Relaxed structures from a DFT study of Ru(Me-amd)2(CO)2 adsorbed on Ru(0001) precovered with 3.8 NH per nm²

They can include metastable forms and reference structures, such as a clean host or a free molecule. Learned potentials proposed many of the starting structures, and made any amorphous part.

A slab (C10H24N10O2Ru101), relaxed in rev-vdW-DF2 with the first 50 atoms held:
147
Lattice="13.5531 0 0 -6.7765 11.7373 0 0 0 27.5" pbc="T T F"
Ru 0 1.565 6
Ru 2.711 1.565 6
Ru 5.421 1.565 6
Ru 8.132 1.565 6
Ru 10.842 1.565 6
Ru -1.355 3.912 6
Ru 1.355 3.912 6
Ru 4.066 3.912 6
Ru 6.777 3.912 6
Ru 9.487 3.912 6
Ru -2.711 6.26 6
Ru 0 6.26 6
Ru 2.711 6.26 6
Ru 5.421 6.26 6
Ru 8.132 6.26 6
Ru -4.066 8.607 6
Ru -1.355 8.607 6
Ru 1.355 8.607 6
Ru 4.066 8.607 6
Ru 6.776 8.607 6
Ru -5.421 10.955 6
Ru -2.711 10.955 6
Ru 0 10.955 6
Ru 2.711 10.955 6
Ru 5.421 10.955 6
Ru 1.355 0.782 8.138
Ru 4.066 0.782 8.138
Ru 6.777 0.782 8.138
Ru 9.487 0.782 8.138
Ru 12.198 0.782 8.138
Ru 0 3.13 8.138
Ru 2.711 3.13 8.138
Ru 5.421 3.13 8.138
Ru 8.132 3.13 8.138
Ru 10.843 3.13 8.138
Ru -1.355 5.477 8.138
Ru 1.355 5.477 8.138
Ru 4.066 5.477 8.138
Ru 6.777 5.477 8.138
Ru 9.487 5.477 8.138
Ru -2.711 7.825 8.138
Ru 0 7.825 8.138
Ru 2.711 7.825 8.138
Ru 5.421 7.825 8.138
Ru 8.132 7.825 8.138
Ru -4.066 10.172 8.138
Ru -1.355 10.172 8.138
Ru 1.355 10.172 8.138
Ru 4.066 10.172 8.138
Ru 6.777 10.172 8.138
Ru -0.003 1.565 10.243
Ru 4.075 3.916 10.247
Ru 6.782 3.9 10.237
Ru -0.002 6.252 10.24
Ru -4.055 8.616 10.246
Ru 10.839 1.545 10.27
Ru 2.711 1.564 10.269
Ru 5.436 1.584 10.303
Ru 8.131 1.565 10.284
Ru -1.352 3.926 10.297
Ru 1.361 3.907 10.271
Ru 9.473 3.906 10.258
Ru -2.699 6.272 10.257
Ru 2.706 6.263 10.279
Ru 5.424 6.262 10.273
Ru 8.139 6.265 10.284
Ru -1.361 8.571 10.311
Ru 1.358 8.612 10.296
Ru 4.07 8.615 10.253
Ru 6.779 8.602 10.268
Ru -5.416 10.957 10.307
Ru -2.717 10.954 10.267
Ru 0.008 10.964 10.262
Ru 2.687 10.956 10.269
Ru 5.412 10.978 10.267
Ru 4.043 0.747 12.324
Ru 10.803 3.135 12.306
Ru 5.446 7.776 12.311
Ru -1.357 10.196 12.292
Ru 6.76 10.164 12.335
Ru 1.432 0.773 12.406
Ru 6.785 0.784 12.401
Ru 9.478 0.816 12.408
Ru 12.206 0.804 12.363
Ru 0.024 3.147 12.385
Ru 8.197 3.146 12.378
Ru 2.723 3.153 12.372
Ru 9.493 5.45 12.372
Ru 1.357 5.459 12.357
Ru 4.039 5.52 12.382
Ru 6.814 5.58 12.4
Ru 2.78 7.845 12.388
Ru 8.049 7.813 12.402
Ru 1.304 10.124 12.399
Ru 4.129 10.194 12.379
Ru -4.064 10.269 12.403
Ru 5.417 3.145 12.455
Ru -1.348 5.447 12.469
Ru -2.741 7.843 12.478
Ru 0.043 7.876 12.509
N 0.037 1.557 13.622
N 6.871 3.968 13.613
N -4.176 8.705 13.628
N 4.005 3.961 13.665
N -2.762 6.202 13.678
N 0.071 6.205 13.663
N 0.552 9.077 14.226
H -1.282 10.22 14.313
C 4.785 10.232 14.26
N 6.971 0.891 14.527
N 2.739 8.201 14.518
H 4.883 0.67 14.64
N 9.333 0.798 14.59
H 0.085 1.544 14.648
H 6.881 4.045 14.638
H 3.992 3.99 14.692
H -2.792 6.2 14.705
H 0.045 6.196 14.688
H -4.258 8.704 14.652
H 11.388 1.159 14.769
H 4.648 7.387 14.807
O 5.843 10.14 14.842
Ru 2.813 10.354 14.788
C -0.604 9.61 14.96
H 10.38 2.601 15.055
C 1.574 8.649 15.123
C 8.096 1.044 15.197
C 10.461 1.51 15.234
C 5.707 1.07 15.254
C 3.679 7.415 15.328
H 5.492 2.138 15.423
H 3.318 6.375 15.416
H -1.225 8.799 15.377
H -0.28 10.297 15.756
H 5.693 0.54 16.221
H 10.528 1.316 16.314
H 3.843 7.852 16.325
H 0.634 7.17 16.385
C 1.171 8.131 16.486
C 8.104 1.588 16.606
H 8.505 2.615 16.59
C 3.199 10.463 16.596
H 7.105 1.632 17.045
H 0.514 8.826 17.018
H 2.043 7.96 17.122
H 8.746 0.997 17.271
O 3.484 10.527 17.731

A slab (C10H24N10O2Ru101), relaxed in rev-vdW-DF2 with the first 50 atoms held:
147
Lattice="13.5531 0 0 -6.7765 11.7373 0 0 0 30" pbc="T T F"
Ru 0 1.565 6
Ru 2.711 1.565 6
Ru 5.421 1.565 6
Ru 8.132 1.565 6
Ru 10.842 1.565 6
Ru -1.355 3.912 6
Ru 1.355 3.912 6
Ru 4.066 3.912 6
Ru 6.777 3.912 6
Ru 9.487 3.912 6
Ru -2.711 6.26 6
Ru 0 6.26 6
Ru 2.711 6.26 6
Ru 5.421 6.26 6
Ru 8.132 6.26 6
Ru -4.066 8.607 6
Ru -1.355 8.607 6
Ru 1.355 8.607 6
Ru 4.066 8.607 6
Ru 6.776 8.607 6
Ru -5.421 10.955 6
Ru -2.711 10.955 6
Ru 0 10.955 6
Ru 2.711 10.955 6
Ru 5.421 10.955 6
Ru 1.355 0.782 8.138
Ru 4.066 0.782 8.138
Ru 6.777 0.782 8.138
Ru 9.487 0.782 8.138
Ru 12.198 0.782 8.138
Ru 0 3.13 8.138
Ru 2.711 3.13 8.138
Ru 5.421 3.13 8.138
Ru 8.132 3.13 8.138
Ru 10.843 3.13 8.138
Ru -1.355 5.477 8.138
Ru 1.355 5.477 8.138
Ru 4.066 5.477 8.138
Ru 6.777 5.477 8.138
Ru 9.487 5.477 8.138
Ru -2.711 7.825 8.138
Ru 0 7.825 8.138
Ru 2.711 7.825 8.138
Ru 5.421 7.825 8.138
Ru 8.132 7.825 8.138
Ru -4.066 10.172 8.138
Ru -1.355 10.172 8.138
Ru 1.355 10.172 8.138
Ru 4.066 10.172 8.138
Ru 6.777 10.172 8.138
Ru 2.715 1.563 10.244
Ru -0.006 10.951 10.23
Ru 5.422 10.961 10.23
Ru -0.002 1.549 10.289
Ru 5.422 1.546 10.292
Ru 8.119 1.556 10.271
Ru 10.863 1.564 10.281
Ru -1.354 3.936 10.26
Ru 1.357 3.913 10.282
Ru 4.061 3.918 10.276
Ru 6.783 3.93 10.275
Ru 9.499 3.916 10.256
Ru -2.69 6.226 10.321
Ru 2.718 6.247 10.288
Ru 8.136 6.245 10.258
Ru -0.014 6.253 10.252
Ru 5.431 6.255 10.258
Ru -4.071 8.606 10.265
Ru -1.334 8.621 10.279
Ru 1.351 8.627 10.29
Ru 4.078 8.627 10.282
Ru 6.777 8.605 10.3
Ru -5.43 10.952 10.282
Ru -2.694 10.96 10.285
Ru 2.713 10.953 10.298
Ru 9.487 0.836 12.313
Ru -0.057 3.099 12.331
Ru 5.481 3.116 12.327
Ru 8.116 3.075 12.329
Ru 10.837 3.148 12.34
Ru -2.698 7.878 12.34
Ru 2.72 7.895 12.33
Ru -4.066 10.131 12.332
Ru 1.352 0.785 12.389
Ru 4.073 0.782 12.396
Ru 6.77 0.884 12.418
Ru 12.22 0.864 12.406
Ru 2.71 3.203 12.404
Ru 1.458 5.428 12.384
Ru 3.993 5.437 12.418
Ru 9.481 5.428 12.395
Ru 5.391 7.829 12.384
Ru 0.03 7.863 12.375
Ru 8.143 7.933 12.413
Ru 1.437 10.135 12.421
Ru 4 10.131 12.423
Ru 6.84 10.144 12.412
Ru -1.419 10.153 12.413
Ru 6.763 5.447 12.472
Ru -1.434 5.469 12.679
N 2.707 1.604 13.623
N 0.176 6.297 13.574
N 5.326 6.263 13.648
N 8.179 6.315 13.609
N 0.009 10.977 13.569
N 5.416 10.969 13.581
O -2.673 7.417 14.411
C -2.238 6.248 14.471
H 2.706 1.605 14.649
H 10.93 2.201 14.574
H 0.283 6.162 14.628
H 8.182 6.363 14.637
H -0.007 10.998 14.594
H 5.426 10.965 14.607
H 5.331 6.284 14.674
C 10.685 2.272 15.656
H 9.617 2.557 15.721
H 2.361 5.162 15.777
H 1.242 3.792 15.872
H 10.803 1.254 16.072
Ru -1.856 5.33 16.22
N 0.322 5.623 16.182
N 11.544 3.23 16.286
C 1.483 4.766 16.321
H -2.236 8.837 16.387
C 9.904 5.542 16.519
H 1.571 8.455 16.545
O 8.769 5.767 16.699
C 0.202 6.825 16.789
N -1.075 7.161 16.823
C -1.611 8.442 17.204
C 1.349 7.66 17.276
H 1.764 4.599 17.377
H 2.253 7.048 17.383
H -0.817 9.173 17.423
C -1.613 3.119 17.562
H 12.354 1.005 17.679
N -1.312 4.309 18.053
H -2.25 8.342 18.097
H 1.129 8.135 18.242
C 12.012 1.826 18.324
H 11.021 1.552 18.721
H -0.852 1.913 19.173
C -0.716 4.576 19.332
H -0.434 5.638 19.377
H 0.203 3.985 19.507
H -1.406 4.385 20.176
